{"compound": "amorphous HfO2 with 6.7 OH per nm²", "system": "Si atom (bonded to O and 3 C) of intact adsorbed SiMe3(OH), coverage 0.84 per nm²", "method": "r²SCAN ΔSCF on r²SCAN+rVV10 geometries", "remark": "its lab check passed, but had no case like this; one small patch, and a learned potential made the glass", "Si 2p3/2 core-level binding energy (CLBE, from the surface's pre-adsorption vacuum level, aligned to one measured peak) [eV]": 105.77}
{"compound": "wurtzite BeO", "space_group": "P63mc", "system": "Li on Be's site next to interstitial H, charge 0, Cs symmetry, atom: the defect's H, with 1 O and 1 Li as neighbours", "method": "DFT (r2SCAN)", "angle at the hydrogen atom between its bonds to O and Li [deg]": 156, "H...O separation to the closest acceptor toward which the O-H bond is directed [Å]": 2.01, "D···A distance (O–H···O, nearest acceptor faced by the bond) [Å]": 2.87, "donor–hydrogen–acceptor angle for O–H and the nearest acceptor it faces (O) [deg]": 148}
{"compound": "α-quartz SiO2", "space_group": "P3221, no. 154", "system": "Ge-Ga pair (Ge(Si)–Ga(Si)), charge +1, spin 1, about C1 symmetry, nucleus: O with 2 Si at 1.59 to 1.64 Å, 4.88 Å from the atom with the most spin", "method": "r²SCAN on HSE06 geometries", "remark": "in a test radical the isotropic part was over 25% off the all-electron value", "¹⁷O isotropic hyperfine coupling constant [MHz]": -3.54, "¹⁷O dipolar hyperfine coupling T (A∥ = a_iso + 2T) [MHz]": -7.08}
{"compound": "anatase TiO2", "system": "Ni at the Ti position (Ni(Ti)), net spin 1 μB at charge -1 and 2 μB at charge -2", "method": "r²SCAN + one-dimensional multiphonon theory with HSE06 coupling", "remark": "the carrier changes its orbital on the way; the host also self-traps holes; from an extrapolated curve; other routes probably dominate; such values missed their lab check badly, and real capture can be far faster", "hole capture cross section by direct multiphonon emission at 300 K for the defect in charge state -2 [cm²]": 3.3e-17}
{"compound": "lone Zr ad-atom on Zn(0001)", "method": "DFT (PBEsol)", "remark": "the same calculation in r2SCAN+rVV10 missed its lab check on barriers", "surface migration energy by the hopping mechanism, easiest direction [eV]": 0.967}
{"compound": "AlN", "system": "H-Hf pair (H(i)–Hf(Al)), charge +1, spin 1/2, about Cs symmetry, nucleus: Hf with 5 N at 2.03 to 2.92 Å and 1 H at 2.08 Å, part of the defect, 2.08 Å from the atom with the most spin", "method": "hybrid DFT (HSE06)", "remark": "this charge is never the stable one; the isotropic part lacks core polarization", "¹⁷⁷Hf A-tensor eigenvalue of smallest magnitude [MHz]": 1.34, "principal component of A(¹⁷⁷Hf) with the second-largest magnitude [MHz]": -33.2, "¹⁷⁷Hf principal hyperfine coupling constant (largest in magnitude) [MHz]": -33.5}
{"compound": "monoclinic ZrO2", "system": "Mo at the Zr position (Mo(Zr)), charge 0, spin 1, about C1 symmetry, nucleus: Zr with 7 O at 2.05 to 2.28 Å, 3.43 Å from the atom with the most spin", "method": "r²SCAN on HSE06 geometries", "remark": "hardly checked against measurements for such a metal; the isotropic part lacks core polarization; in a test radical the isotropic part was over 25% off the all-electron value", "⁹¹Zr anisotropic hyperfine coupling constant b (A∥ = a + 2b) [MHz]": -0.41}
{"compound": "O interstitial near the amorphous ZrO2/amorphous Al2O3 interface", "system": "3.2 Å into the amorphous ZrO2 from interface 2, bonded to 2 O at charge +2, bonded to 3 Zr at charge -2", "method": "hybrid DFT (HSE06)", "remark": "one site in one model; a metastable level; the defect moves or rebonds away from this site; its depth differs with its charge; this method missed its lab check", "(0/-1) charge transition level above the VBM of amorphous ZrO2 [eV]": 2.02, "CTL (0/-1) depth below the a-ZrO2 CBM [eV]": 3.05, "(0/-1) charge transition level above the VBM of amorphous Al2O3 [eV]": 1.63, "CTL (0/-1) depth below the a-Al2O3 CBM [eV]": 3.81, "(-1/-2) charge transition level above the VBM of amorphous ZrO2 [eV]": 1.58, "CTL (-1/-2) depth below the a-ZrO2 CBM [eV]": 3.48}
{"compound": "Si(100)-(2×1), with one I on each dimer atom", "system": "etch step (*Si)2(*SiI)SiI → the surface without it + SiI2(g) (SiI2 leaving, with its neighbour's I), 1.18 nm² cell", "method": "transition-state theory on r²SCAN+rVV10", "remark": "this method missed its lab check on barriers; for the first to leave a perfect terrace; includes the strain of a crowded layer; the products lie above the transition state; the saddle may be that of another motion", "log10 of the barrier-crossing rate constant in s⁻¹ at 25 °C": -58.8, "log10 of the barrier-crossing rate constant in s⁻¹ at 250 °C": -27.2, "log10 of the barrier-crossing rate constant in s⁻¹ at 600 °C": -10.4}
{"compound": "amorphous ternary oxide containing gallium and zinc in a mole ratio of 2 to 1", "system": "O atom (bonded to 1 Ga and 2 Zn; 1.66 Å from the defect) at interstitial H (charge +1; as a hydroxyl; nearest metals Ga at 2.4 Å, Zn at 2.5 Å, Ga at 2.5 Å, Ga at 2.6 Å and Zn at 3.3 Å)", "method": "HSE06 on r²SCAN geometries", "remark": "such values missed their lab check; a learned potential made the glass; the sign means little, as η is near 1", "C_Q(¹⁷O) [MHz]": -3.90}
{"compound": "[Cu(C6H5O3)(H2O)](aq)", "system": "distorted T-shaped, singlet, ligand bound by 1 carbonyl O and 1 phenolic O; ligand, in any protonation state: maltolate", "method": "ωB97M-V/SMD//B3LYP-D4 with no outer waters", "HOMO energy level (E_HOMO) [eV]": -7.903, "LUMO energy (may be a diffuse state) [eV]": 0.622, "ΔG_solv (implicit solvent) [kJ/mol]": -78.3, "dipole moment [D]": 3.20}
{"compound": "clean C54-TiSi2(001)", "system": "surface Si atom (bonded to 2 Si and 3 Ti, and to S of the adsorbate; 0.1 Å below the adsorbate-free surface's top heavy atom) beside reacted SOCl2 (split into S (on Si and Ti), O (on Si and Ti) and 2 × Cl (on Ti)), coverage 0.64 per nm²", "method": "RPBE ΔSCF on r²SCAN+rVV10 geometries", "remark": "its lab check passed, but had no case like this; the thin slab distorts; the surface is metastable, as it has a lower form; other products may be lower", "Si 2p3/2 binding energy (referenced to the Fermi level, calibrated to one measured line) [eV]": 99.71, "XPS chemical shift of Si 2p3/2 from the substrate component [eV]": 0.64}
{"compound": "tetragonal HfSiO4", "space_group": "I41/amd, no. 141", "system": "La at the Hf position (La(Hf)), net spin 2 μB at charge +1 and 1 μB at charge 0", "method": "HISS", "remark": "this method missed its lab check", "charge-state transition level (+1/0) referenced to the VBM [eV]": 0.76, "charge-state transition level (+1/0) under the CBM [eV]": 7.44}
{"compound": "gaseous SiH2(AsH3)", "system": "name: (arsine)dihydridosilicon", "method": "G0W0@ωB97X-D3(BJ)//ωB97X-D3(BJ)", "remark": "not checked against measurements", "electron binding energy of occupied level 6, numbered downward from the highest with degenerate levels taken together [eV]": 22.1}
{"compound": "amorphous-phase Hf2Si2O5N2", "system": "reaction Si-N + HCl → Si-Cl + H-N of one molecule with one Si-N bond, at one 1.78 Å bond picked for a low product and as typical, with the attacked Si bonded to 3 O and 1 N, and the leaving N to 3 Si at angles of 116° and 120° to the bond", "method": "rev-vdW-DF2 on r²SCAN+rVV10 geometries", "remark": "the same calculation in r2SCAN+rVV10 missed its lab check on reaction energies; a learned potential made the glass; the search is unsure in glasses with a metal; the molecule falls apart with no barrier", "energy of reaction from the separated gas molecule and glass, negative when energetically favored [eV]": -0.91}
{"compound": "rhombohedral ZnInGaO4", "space_group": "R3m, no. 160", "system": "Zr at the In position (Zr(In)), ordered model, charge +1, no free-carrier scattering, 1e20 defects/cm³", "method": "r²SCAN + T-matrix and Boltzmann transport", "remark": "this method missed its lab check on dopants that give free carriers; the defect's scattering is probably a little low; the change in the bonds probably reaches beyond the atoms calculated; the real, disordered material conducts heat much less well", "lattice thermal conductivity along the c axis at 300 K [W/m-K]": 16.6}